Calculated properties

r²SCAN+U predicts that NiMgLu₂O₆ (space group P2₁/c, No. 14) has an average volume per atom of 10.3 A^3/atom.

DFT-r2SCAN predicts that ordered Hf₀.₅Zr₀.₅Ir (space group Cmcm, No. 63) has a net spin moment of 0.00 μ_B/atom.

r²SCAN+U, at the ground state's structure gives ScLuBa₂H₂O₄ (space group P3₁21, No. 152) an estimated energy separation from the Ce³⁺ 5d state to the conduction band minimum of 0.72 eV.

DFT-r2SCAN gives Cu₂NiBa₃ (space group Cmcm, No. 63) a net spin moment of 0.00 μ_B/atom.